First-principles data

compound & symmetry & functional & remark & result \\
\hline
Zn2GeSiSb3As & P1 & PBEsol & - & G_Hill 31.92 GPa; Young's modulus E in the Hill approximation 80.82 GPa; maximum zone-centre phonon frequency ω_max of the modelled cell 349.1 cm-1; ΔH_mix relative to Zn2GeSiAs4 (I-4) and Zn2GeSiSb4 (I-4) 11.93 meV per atom; Poisson's ratio from the Hill-averaged bulk and shear moduli 0.266; longitudinal sound speed in the polycrystalline material 4.324 km s⁻¹ \\
Pt3ZrS3Se5 & Pm, no. 6 & PET-OMAD-S+D3(BJ) (machine-learned potential) & doubtful: it relaxed to a cell whose proportions differ from the given one's by over 8% & G_Hill 27.96 GPa; Young's modulus E in the Hill approximation 73.12 GPa; Poisson's ratio from the Hill-averaged bulk and shear moduli 0.308 \\
ordered W0.375Mo0.625 & P4mm, no. 99 & PBEsol & - & G_Hill 133.7 GPa; Young's modulus E in the Hill approximation 348.7 GPa; C11 508.7 GPa; C12 192.4 GPa; C13 189.9 GPa; C33 509.8 GPa \\
Cu7Rh & P4/mmm, no. 123 & GFN1-xTB (tight binding) & - & G_Hill 24.81 GPa; Young's modulus E in the Hill approximation 67.81 GPa; C11 104.0 GPa; C12 76.08 GPa; C13 74.52 GPa; C33 104.6 GPa \\
Y4CS3 & I4/mmm, no. 139 & PET-OMAD-S (machine-learned potential) & - & G_Hill 60.19 GPa; Young's modulus E in the Hill approximation 148.9 GPa; C11 241.9 GPa; C12 22.16 GPa; C13 28.04 GPa; C33 208.7 GPa \\
ScNa2AsS4 & P2/m, no. 10 & MACE-MPA-0 (machine-learned potential) & - & G_Hill 30.01 GPa; Young's modulus E in the Hill approximation 74.26 GPa; Poisson's ratio from the Hill-averaged bulk and shear moduli 0.237; longitudinal sound speed in the polycrystalline material 5.420 km s⁻¹; polycrystalline shear wave velocity 3.181 km s⁻¹; elastic Debye temperature θ_D 383.1 K \\
KLiO & P4/nmm & PET-OMat-S (machine-learned potential) & - & G_Hill 25.69 GPa; Young's modulus E in the Hill approximation 61.92 GPa; C11 73.40 GPa; C12 24.44 GPa; C13 18.37 GPa; C33 51.66 GPa \\
AgTi4SnC2 & P-6m2 & PET-OMat-S (machine-learned potential) & - & G_Hill 65.25 GPa; Young's modulus E in the Hill approximation 166.9 GPa; C11 244.4 GPa; C12 77.84 GPa; C13 70.00 GPa; C33 212.3 GPa \\
PbAuAs & R3m, no. 160 & PBEsol & - & G_Hill 12.89 GPa; Young's modulus E in the Hill approximation 34.78 GPa; C11 42.78 GPa; C12 15.54 GPa; C13 31.06 GPa; C33 188.5 GPa \\
Li2KF3 & Immm, no. 71 & PBEsol & - & G_Hill 27.89 GPa; Young's modulus E in the Hill approximation 71.10 GPa; Poisson's ratio from the Hill-averaged bulk and shear moduli 0.275; longitudinal sound speed in the polycrystalline material 5.811 km s⁻¹; polycrystalline shear wave velocity 3.238 km s⁻¹ \\
Zn2Mg2STe3 & Pm, no. 6 & PET-OMat-S (machine-learned potential) & - & G_Hill 16.40 GPa; Young's modulus E in the Hill approximation 43.25 GPa; Poisson's ratio from the Hill-averaged bulk and shear moduli 0.319; longitudinal sound speed in the polycrystalline material 3.827 km s⁻¹; polycrystalline shear wave velocity 1.974 km s⁻¹; elastic Debye temperature θ_D 213.4 K \\
NbVN & P4/nmm & SevenNet-l3i5 (machine-learned potential) & - & G_Hill 120.7 GPa; Young's modulus E in the Hill approximation 305.7 GPa; C11 346.1 GPa; C12 176.2 GPa; C13 119.5 GPa; C33 442.5 GPa \\
ordered Ba0.75Sr0.25Si2 & R32, no. 155 & PET-OMAD-S (machine-learned potential) & - & G_Hill 32.77 GPa; Young's modulus E in the Hill approximation 81.56 GPa; maximum zone-centre phonon frequency ω_max of the modelled cell 379.2 cm-1; ΔH_mix relative to BaSi2 (P4332) and SrSi2 (P4332) -0.281 meV per atom; Poisson's ratio from the Hill-averaged bulk and shear moduli 0.244; longitudinal sound speed in the polycrystalline material 4.845 km s⁻¹ \\
calcium carbodiimide (CaCN2) & P6_3/mmc, no. 194 & PBEsol & - & G_Hill 19.04 GPa; Young's modulus E in the Hill approximation 52.69 GPa; C11 103.2 GPa; C12 39.94 GPa; C13 56.03 GPa \\
CsO3Br & R3m, no. 160 & PBEsol & - & G_Hill 10.63 GPa; Young's modulus E in the Hill approximation 26.68 GPa; C11 38.76 GPa; C12 12.47 GPa; C13 9.87 GPa \\
B3N2P & I-4m2, no. 119 & PET-OMat-S (machine-learned potential) & - & G_Hill 206.6 GPa; Young's modulus E in the Hill approximation 487.9 GPa; C11 509.2 GPa; C12 68.99 GPa; C13 155.1 GPa; C33 529.7 GPa \\
LiAlS2 & P-3m1 & PET-MAD-S 1.6 (machine-learned potential) & - & G_Hill 43.23 GPa; Young's modulus E in the Hill approximation 106.6 GPa; C11 165.7 GPa; C12 52.42 GPa; C13 15.24 GPa; C33 118.8 GPa \\
LuHfNbO6 & P-31c & PBEsol & - & G_Hill 81.15 GPa; Young's modulus E in the Hill approximation 209.1 GPa; C11 328.6 GPa; C12 153.5 GPa; C13 108.2 GPa \\
ordered CuTe0.5S0.5 & Cmc2_1, no. 36 & PET-OMAD-S (machine-learned potential) & - & G_Hill 24.66 GPa; Young's modulus E in the Hill approximation 65.03 GPa; Poisson's ratio from the Hill-averaged bulk and shear moduli 0.319; longitudinal sound speed in the polycrystalline material 3.922 km s⁻¹; polycrystalline shear wave velocity 2.024 km s⁻¹; elastic Debye temperature θ_D 249.5 K \\
Rh2Au3 & I4/mmm & PET-OMat-S (machine-learned potential) & - & G_Hill 40.81 GPa; Young's modulus E in the Hill approximation 113.3 GPa; C11 217.7 GPa; C12 138.1 GPa; C13 155.2 GPa; C33 189.1 GPa \\
In3NPAs & Imm2, no. 44 & PBEsol & - & G_Hill 30.36 GPa; Young's modulus E in the Hill approximation 80.47 GPa; Poisson's ratio from the Hill-averaged bulk and shear moduli 0.325; H_V (empirical estimate) 4.585 GPa; longitudinal sound speed in the polycrystalline material 4.525 km s⁻¹; polycrystalline shear wave velocity 2.303 km s⁻¹ \\
VW2Ta3 & P4/mmm, no. 123 & SevenNet-l3i5 (machine-learned potential) & - & G_Hill 50.20 GPa; Young's modulus E in the Hill approximation 140.6 GPa; C11 303.2 GPa; C12 198.9 GPa; C13 200.2 GPa; C33 312.0 GPa \\
Zn2Si2Bi3Sb & C2, no. 5 & PBEsol & - & G_Hill 23.68 GPa; Young's modulus E in the Hill approximation 61.03 GPa; Poisson's ratio from the Hill-averaged bulk and shear moduli 0.289; longitudinal sound speed in the polycrystalline material 3.470 km s⁻¹; polycrystalline shear wave velocity 1.891 km s⁻¹; elastic Debye temperature θ_D 203.6 K \\
RbCs2SbF6 & R3, no. 146 & PET-MAD-S 1.6 (machine-learned potential) & - & G_Hill 6.41 GPa; Young's modulus E in the Hill approximation 17.79 GPa; C11 40.34 GPa; C12 26.98 GPa; C13 16.80 GPa; C33 36.95 GPa \\